Computed values

r2SCAN gives LaPb$_2$BiO$_6$ [R-3] a volume of 16.6 Å³/atom.